First-principles data

SrBe2As2 (I4/mmm); HSE06; formation energy: -0.72 eV atom⁻¹
KNa₂As (Fm-3m); SevenNet-l3i5+D3(BJ) (machine-learned potential); formation energy: -0.45 eV atom⁻¹
AgBiSF2 (Cmcm); HSE06; formation energy: -1.38 eV atom⁻¹
Hf₆C₂O (P-31m); r²SCAN; formation energy: -1.10 eV atom⁻¹
TaSi₄C₄Sn (P3m1); PET-OMat-S (machine-learned potential); formation energy: 0.15 eV atom⁻¹
Ga₂AlBN₄ (P-42m); LDA; formation energy: -0.96 eV atom⁻¹
Tl₂Au₂Se₃S (Amm2); r²SCAN+SOC (remark: doubtful: it includes the strain energy of another functional's geometry); formation energy: -0.24 eV atom⁻¹
V₄C₂SSe (P-6m2); r²SCAN+SOC; formation energy: -0.78 eV atom⁻¹
Li2SnPbSe3 (Cm); r²SCAN; formation energy: -0.89 eV atom⁻¹
LaAgOSe (P4/nmm); PBEsol+D3; formation energy: -2.13 eV atom⁻¹
WNbRuCu (P2/m); PBEsol; formation energy: 0.08 eV atom⁻¹
TaSnPtS₆ (Cm); HSE06 (remark: doubtful: it includes the strain energy of another functional's geometry); formation energy: -0.60 eV atom⁻¹
RuNiGaAl (Pmmm); PET-OMat-S (machine-learned potential); formation energy: -0.54 eV atom⁻¹
NbIrZn (P-62m); LDA (remark: doubtful: it includes the strain energy of another functional's geometry); formation energy: -0.40 eV atom⁻¹
Sr₂Mn₂OS₂F₂ (I4/mmm); LDA (remark: doubtful: it includes the strain energy of another functional's geometry); formation energy: -2.27 eV atom⁻¹
HfAu₂ (P6/mmm); r²SCAN; formation energy: -0.48 eV atom⁻¹
KTlS (P3m1); PBEsol; formation energy: -0.70 eV atom⁻¹
YZnIn₅ (P4/mmm); PBEsol; formation energy: -0.21 eV atom⁻¹
AlAsSiS (P3m1); rev-vdW-DF2; formation energy: -0.53 eV atom⁻¹
Cu₃Ge (copper germanide) (Pm-3m); vdW-DF-cx (remark: doubtful: it includes the strain energy of another functional's geometry); formation energy: 0.01 eV atom⁻¹
In₃Ga₂As₂P₃ (R3m); GAM; formation energy: -0.13 eV atom⁻¹
CaO₃ (Aea2); BEEF-vdW; formation energy: -1.51 eV atom⁻¹
RbY₂TlS₄ (P-6m2); PBEsol; formation energy: -1.71 eV atom⁻¹
ZnHgIn₂F₁₀ (P-1); LDA (remark: doubtful: it includes the strain energy of another functional's geometry); formation energy: -2.34 eV atom⁻¹
Cd₂SnO₄ (cadmium stannate) (Pbam); HSE06 (remark: doubtful: it includes the strain energy of another functional's geometry); formation energy: -1.35 eV atom⁻¹
PbCdSn₂S₄ (P2/m); MACE-MPA-0 (machine-learned potential); formation energy: -0.44 eV atom⁻¹
ZnCdAs2O7 (Cc); r²SCAN+rVV10; formation energy: -1.48 eV atom⁻¹
Mg₂HfTiN₄ (P2/m); RPA@r²SCAN; formation energy: -1.49 eV atom⁻¹
NaMgBi (F-43m); PET-OMAD-S+D3(BJ) (machine-learned potential); formation energy: -0.33 eV atom⁻¹
GaB₄As₅ (Cm); r²SCAN+D4+SOC (remark: doubtful: it includes the strain energy of another functional's geometry); formation energy: -0.08 eV atom⁻¹
Y6Pd2LiZn3 (I4mm); r²SCAN+SOC; formation energy: -0.51 eV atom⁻¹
AgHg₂AlS₄ (I-42m); PBEsol; formation energy: -0.48 eV atom⁻¹